Computed values

first transition state in the aqueous cleavage of the Ge-N bond of GeF3-NHGe(OH)3 (a cluster model of the oxidised surface of a nitride of Ge) by F⁻, 3 further explicit waters, etchant at 1 mol/L, associative path; at this point: Ge-F forms by B3LYP-D4/C-PCM → interatomic distance r(Ge-N) for the bond to the departing group 1.771 Å, magnitude of the imaginary wavenumber 58 cm⁻¹, Ge···F distance for the bond being formed 3.316 Å, entering group–reaction centre–leaving group angle 79 deg
single Ni adatom at a close-packed step of Rh(100) by transition-state theory on PBEsol (remark: the same calculation in r2SCAN+rVV10 missed its lab check on barriers) → k<sub>terrace</sub> per path for hopping (T = 25 °C) 0.0062 s⁻¹, k<sub>terrace</sub> per path for hopping (T = 100 °C) 5.7 s⁻¹, k<sub>terrace</sub> per path for hopping (T = 250 °C) 14000 s⁻¹, k<sub>terrace</sub> per path for hopping (T = 400 °C) 1e+06 s⁻¹
C2* on CsCl-structured RuSi(110), Ru/Si-terminated, precovered with 14.4 Si nm⁻², lateral cell area: 0.97 nm² by rev-vdW-DF2 → minimum adsorbate–surface C–Si distance 1.82 Å, intra-adsorbate C–C bond length 1.38 Å
Cl loss from NiCl<sub>2</sub>* to give NiCl* and Cl* on the Si-terminated (111) facet of NiSi<sub>2</sub> already carrying 15.6 Si adatoms per nm², lateral cell area: 1.15 nm² by rev-vdW-DF2 (remark: this method missed its lab check on clean surfaces' barriers; an adsorbed state may be short-lived; it may split as it lands) → forward activation barrier from the adsorbed reactant 0.03 eV
interstitial hydrogen in amorphous indium tantalum oxide (In:Ta = 5:1), Fermi energy at E<sub>C</sub>, chemical potential set by ½H<sub>2</sub> by HISS (remark: a learned potential made the glass; not checked against measurements; single trapped electrons weren't searched, and may be lower in hybrids) → SD of E<sub>form</sub> over sites (charge state +1) 0.26 eV, standard deviation of E<sub>form</sub> across sites for q = -1 (only the hydride included at q = -1) 0.37 eV
transport of a substitutional Zn atom with an accompanying vacancy on the Al sublattice along the Σ3 (112)[1-10] symmetric tilt grain boundary of CsCl-prototype IrAl by RPBE (remark: not checked against measurements) → defect segregation energy, E<sub>seg</sub>, from the IrAl bulk to the boundary (negative for attraction) 0.35 eV
p(2×2) asymmetric-dimer reconstruction of clean Ge(100), C atom (bonded to N and 2 C; one of 2 alike) of intact adsorbed benzotriazole, surface coverage 0.78 nm⁻² by HSE06 ΔSCF on r²SCAN+rVV10 geometries (remark: not checked against measurements; less sure, as electrons probably drifted into a level that the hole pulls down) → core-level C 1s binding-energy shift (relative to C bonded to N and 2 C in gaseous benzotriazole, a mean over 2 such atoms) -0.15 eV
amorphous Ga2O3, one Ne atom, at one cell's lowest site, centred 2.24 Å from the nearest atom of the undisturbed glass, closest contact Ne to O 2.43 Å, at rest by r²SCAN+rVV10 (remark: a learned potential made the glass) → QTAIM charge of Ne -0.04 e, max. atomic displ. (host atoms) 0.27 Å, strain energy E<sub>strain</sub> of the host glass 0.13 eV
AlN(0001) with 0.75 F per top-layer Al atom, W atom (bonded to 6 F, and to F of the surface) of intact adsorbed WF6, surface coverage 1.00 nm⁻² by HSE06 ΔSCF on r²SCAN+rVV10 geometries (remark: not checked against measurements; the slab has an unscreened polarization field; a bond of the surface opens; less sure, as electrons probably drifted into a level that the hole pulls down; less sure for a transition metal in a compound) → tungsten 4f7/2 core-electron binding energy shift (ΔCEBE) from W bonded to 6 F in gaseous WF<sub>6</sub> -0.84 eV
Si<sub>0.5</sub>Ge<sub>0.5</sub>(100) surface whose Si–Ge dimers bear OH on the Si end and H on the Ge end, on alternate sides of the row, etch step (*GeH)(*Si)2Si(OH) + HF(g) → (*Si)2SiF(OH) + *GeH2 (HF breaking the Si-Ge dimer bond), initial Si coordination: O at 1.66, Si at 2.35, Si at 2.37, Ge at 2.47 Å, lateral cell area 1.22 nm² by r²SCAN+rVV10 (remark: one random arrangement of the alloy) → product-state length of the new Si-F bond 1.61 Å, product-state length of the new Ge-H bond 1.52 Å
corundum (Al<sub>2</sub>O<sub>3</sub>), gallium–chlorine complex (Ga<sub>Al</sub>–Cl<sub>O</sub>), charge state -1 by DFT (r2SCAN) (remark: such values missed their lab check) → initial-state O 1s core-level binding-energy shift relative to the perfect crystal, averaged over 2 atoms 3.9 Å from the defect center -0.27 eV, initial-state chemical shift of the oxygen 1s binding energy for one atom 4.1 Å from the centre of the defect, referenced to the perfect lattice -0.14 eV, initial-state chemical shift of the oxygen 1s binding energy for one atom 4.3 Å from the centre of the defect, referenced to the perfect lattice -0.81 eV, initial-state chemical shift of the oxygen 1s binding energy for one atom 5.0 Å from the centre of the defect, referenced to the perfect lattice -0.82 eV
amorphous In-Ga-Zn oxide (In:Ga:Zn = 1:4:1), Ga atom (bonded to 5 O; 3.39 Å from the defect) at interstitial H (charge +1; as a hydroxyl; nearest metals Ga at 2.3 Å, In at 2.8 Å, Ga at 3.0 Å, Zn at 3.1 Å and Ga at 3.2 Å) by LAK on r²SCAN geometries (remark: such values missed their lab check; a learned potential made the glass; includes a lasting rearrangement of the glass) → ⁷¹Ga quadrupole coupling constant (C_Q) -8.7 MHz
TiN(001)/HfO<sub>2</sub>(010)/TiN(001) heterostructure with HfO<sub>2</sub> in the monoclinic phase, N atom (bonded to 5 Ti at 2.04 to 2.09 Å; 2.7 Å from the defect's centre; 2.2 Å into the electrode from the electrode's outer plane) at Si on Ti's site (0.5 Å outside the electrode's outer plane) in a stack by PBEsol ΔSCF on r²SCAN geometries (remark: atoms' shifts narrowly missed their lab check; one small model of the interface; the stack has a lower, rebuilt form) → ΔE<sub>B</sub>(N 1s) relative to the same atom in the defect-free system -0.43 eV, initial-state part of the defect-induced N 1s BE shift (same atom, with vs. without the defect) -0.42 eV, screening part of the defect-induced N 1s core-level shift (same atom, with vs. without the defect) -0.01 eV
vacancy-compensated Be-doped Pca2₁ HfO<sub>2</sub>, Be on 3.12% of cation sites and vacancies on 1.56% of O sites, (001) film, +2% biaxial strain, Hf<sub>31</sub>BeO<sub>63</sub> SQS cell, homogeneous polarization switching via Pbcm with O crossing the cation planes by r²SCAN+rVV10 → average volume per cation in the transition-state structure 32.69 Å3, theoretical bandgap energy (at the transition state) 3.50 eV
bare bixbyite In2O3(111), band of the antisymmetric Mo-O stretch of O bonded to In and Mo (2 modes per cell) at the reacting site after the step MoO2Cl2 → MoO2Cl* + Cl*, 1.8 nm² cell by rev-vdW-DF2 (remark: other bonds also changed, which the equation doesn't show; the product may have lower forms) → average length of the stretching bonds 1.749 Å
pristine β-Si<sub>3</sub>N<sub>4</sub>(0001), F atom (bonded to C; F-C 1.39 Å; one of 3 alike) of intact adsorbed hexafluorobutadiene, surface coverage 0.67 nm⁻² by PBEsol ΔSCF on r²SCAN+rVV10 geometries (remark: not checked against measurements; the surface is metastable, as it has a lower form; at best metastable, as a reacted form is lower) → F 1s core-electron binding-energy shift relative to molecular C<sub>4</sub>F<sub>6</sub> in the gas phase, F bound to C, mean over 3 atoms -2.25 eV
monoclinic HfO2 [P21/c], Nb on Hf's site next to Sc on Hf's site, charge -1, spin 1/2, about C1 symmetry, nucleus: Hf with 7 O at 2.02 to 2.26 Å, 3.39 Å from the atom with the most spin by r²SCAN on HSE06 geometries (remark: hardly checked against measurements for such a metal; the isotropic part lacks core polarization) → isotropic hyperfine coupling constant of ¹⁷⁷Hf 25.3 MHz, ¹⁷⁷Hf anisotropic hyperfine parameter b (A∥ = a + 2b) 0.41 MHz
α-cristobalite SiO<sub>2</sub>(101) at a hydroxyl coverage of 4.9 nm⁻² (one OH per silanol Si), reaction O-H* + SiCl4 + NMe3 → O-SiCl3* + NMe3·HCl (first ligand exchange), lateral cell size 1.63 nm² by r²SCAN+rVV10 (remark: this method missed its lab check on barriers; a lower path may exist) → forward barrier from the adsorbed state 0.74 eV, relative energy of the TS (separated reactants = 0) -0.60 eV, reverse barrier from the adsorbed products 1.99 eV, overall energy barrier including desorption (largest rise from any state to a subsequent one) 1.40 eV
gaseous Ta(OEt)3, name: triethoxotantalum by G0W0@ωB97X-D3(BJ)//ωB97X-D3(BJ) (remark: not checked against measurements) → binding energy of occupied level 13 counted down from the HOMO, degenerate levels counted once 20.4 eV, binding energy of occupied level 14 counted down from the HOMO, degenerate levels counted once 24.0 eV, binding energy of occupied level 15 counted down from the HOMO, degenerate levels counted once 30.3 eV
bare anatase TiO<sub>2</sub> (001) slab, etch step *TiCl + HCl(g) → *TiCl-Cl + H (on 1 O) (HCl splitting its H-Cl bond; once the site has reacted with 1 HCl), A = 1.28 nm² per surface cell by RPBE//r²SCAN+rVV10 (remark: not checked against measurements; a barrierless path may exist; a higher saddle may lie on the way; the saddle covers only a later part of the step; the surface is metastable, as it has a lower form) → activation energy E<sub>a</sub>, referenced to the adsorbed state 0.36 eV, transition-state energy vs. reactants at infinite separation 0.51 eV, largest cumulative energy rise between any state and a later one on the reaction pathway 0.51 eV
the reaction CO2* → CO* + O* on Si-terminated ZrSi2(021) (axes c < a < b) by RPBE//rev-vdW-DF2 → forward activation barrier from the adsorbed reactant 0.37 eV, energy of the activated complex relative to the reactant in the gas phase 0.47 eV
α-TeO<sub>2</sub> [P4<sub>1</sub>2<sub>1</sub>2, no. 92], bromine substituting for oxygen (Br<sub>O</sub>) by DFT (r2SCAN) (remark: this charge state isn't settled) → shortest Br–Te separation, defect charge +1 2.60 Å, bromine displacement from the lattice site in the +1 charge state 0.30 Å, shortest Br–Te separation, defect charge -1 2.62 Å, bromine displacement from the lattice site in the -1 charge state 0.31 Å, shortest Br–O separation, defect charge -3 2.82 Å, bromine displacement from the lattice site in the -3 charge state 0.40 Å
In-Ga-O in the amorphous phase (In:Ga at. ratio 1:5), Ga atom (with a share of the trapped electrons; neighbours O at 1.86, 1.90 and 1.99 Å; nearest metal Ga at 2.41 Å; 3.02 Å from the defect) at interstitial H (charge -1; as a hydroxyl; nearest metals Ga at 2.6 Å, Ga at 2.7 Å, Ga at 2.8 Å, Ga at 2.9 Å and Ga at 3.0 Å) by LAK ΔSCF on r²SCAN geometries (remark: not checked against measurements; a learned potential made the glass; metals trap two of the electrons, and in HSE06 such forms are almost never as stable as charge +1; includes a lasting rearrangement of the glass; without the cell's charged background, about 0.2 eV higher per unit of positive charge) → Ga 2p binding energy relative to the average for gallium in the defect-free film -0.55 eV
amorphous Ga-Zn oxide (Ga:Zn = 5:1), Ga atom (bonded to 4 O; 3.68 Å from the defect) at an O vacancy (charge 0; the missing O was bonded to 3 Ga; nearest metals Ga at 1.5 Å, Ga at 1.7 Å, Ga at 2.4 Å, Ga at 3.1 Å and Ga at 3.4 Å) by DFT (r2SCAN) (remark: such values missed their lab check; a learned potential made the glass) → ⁷¹Ga quadrupole coupling constant (C_Q) -20.0 MHz, quadrupole asymmetry parameter η 0.88
ordered Sc<sub>0.125</sub>Al<sub>0.875</sub>N [Cm, no. 8], silver interstitial defect (Ag<sub>i</sub>), ordered alloy, chemical potentials referenced to the elemental phases by hybrid DFT (HSE06) (remark: a lower state may be missing; not checked against measurements) → defect formation energy at mid-gap 5.75 eV, energetically most favorable charge state, Fermi level halfway between VBM and CBM 1 e, E<sub>form</sub> at the VBM (q = +2) 3.02 eV, E<sub>form</sub> at the VBM (q = +1) 3.08 eV
CH<sub>3</sub> on the dmpd-covered Ru(0001) surface (1.3 dmpd nm⁻²), 1.59 nm² cell, dmpd: 2,4-dimethylpentadienyl by RPBE//rev-vdW-DF2 (remark: the same calculation in rev-vdW-DF2 missed its lab check on clean surfaces; the clean surface's cell may differ in width) → ΔΔE_ads vs. clean surface (positive = weaker binding) 0.18 eV
4H-SiC(0001) with each top Si singly capped by H, 6.1 H per nm² of which are replaced by Br, A = 0.98 nm² per surface cell by HSE06//r²SCAN+rVV10 (remark: on the hexagonally stacked one of this polytype's two terraces; r2SCAN+rVV10 missed its lab check on level shifts) → ΔE<sub>vac</sub> vs. the unmodified surface (referenced to the potential deep in the slab) 0.53 eV
RuCp2 adsorbed on amorphous Ta2O5 with 4.7 OH per nm², not dissociated, surface concentration 0.79E14 cm-2 by RPBE-D3//r²SCAN+rVV10 (remark: not checked against measurements; one small patch, and a learned potential made the glass; the surface is metastable, as it has a lower form) → adsorption energy, defined as E(adsorbate/surface) − E(surface) − E(free adsorbate) -1.10 eV
interstitial hydrogen in amorphous indium tin oxide (In:Sn = 5:1), structure 6, 155 atoms per cell, E<sub>F</sub> = E<sub>C</sub>, μ = ½E(H<sub>2</sub>) by DFT (r2SCAN) (remark: a learned potential made the glass; the activation energy is too high, to judge by measurements on In-Ga-Zn oxides) → formation plus migration energy for long-range diffusion, from the lowest-energy site, charge state +1 -0.54 eV
elementary step *N<sub>2</sub>H<sub>4</sub> → *NH<sub>2</sub>NH + *H on Ir(211) in the presence of 1.6 adsorbed MeCp per nm², lateral cell area: 1.82 nm² by r²SCAN+rVV10//rev-vdW-DF2 (remark: the same calculation in rev-vdW-DF2 missed its lab check on clean surfaces' barriers; the clean surface's cell may differ in width) → change in transition-state energy from the clean surface, with both energies relative to the gas 0.34 eV
amorphous phase of In-Ga-Zn-O with 2:3:1 cation stoichiometry, O atom (bonded to 2 In and 1 Ga; 3.94 Å from the defect) at interstitial H (charge -1; as H on metal; nearest metals In at 1.9 Å, In at 1.9 Å, In at 2.8 Å, Ga at 3.0 Å and Ga at 3.1 Å) by LAK on r²SCAN geometries (remark: such values missed their lab check; a learned potential made the glass; usually not the lowest form at this charge; includes a lasting rearrangement of the glass) → ¹⁷O QCC (C_Q) 3.38 MHz
pristine Cu<sub>2</sub>O(111), F atom (bonded to Cu of the surface) of reacted HF (split into F (on Cu) and H (on O)), surface coverage 0.81 nm⁻² by HSE06 ΔSCF on r²SCAN+rVV10 geometries (remark: its lab check passed, but had no case like this; another termination may be more stable; the surface is metastable, as it has a lower form; includes a rearrangement of the slab; other products may be lower) → F 1s core ionization energy (relative to the vacuum level of the surface with no adsorbate, calibrated using one experimental peak) 687.84 eV